Computed values

With transition-state theory on r2SCAN+rVV10 (no better than guessing on published processes), we obtain for the initial uptake of tricarbonyl(trimethylenemethane)ruthenium after the inhibitor N,N-dimethylaniline (100 Pa; a full layer wherever it stays) on pristine Ru(0001) against a methylated amorphous SiO₂ model of SiOCH bearing 2.8 Si-CH₃ and 1.4 OH groups per nm² (precursor gas at 10 Pa) (remark: this method missed its lab check on sticking probabilities; first steps on ideal surfaces, not a film's selectivity; one patch of a glass that a learned potential made; the limits are for a further step that takes 1 s or no time; the slab may have a lower form; this approach missed its lab check on selectivity; uptake on Ru(0001) is rough; uptake on SiOCH may be too low) a lower limit of log10 of the uptake rate on Ru(0001) over that on SiOCH (250 °C) of -1.5, a lower limit of log10 of the uptake rate on Ru(0001) over that on SiOCH (350 °C) of -1.4, a upper limit of log10 of the uptake rate on Ru(0001) over that on SiOCH (250 °C) of -0.1 and a upper limit of log10 of the uptake rate on Ru(0001) over that on SiOCH (350 °C) of 2.0.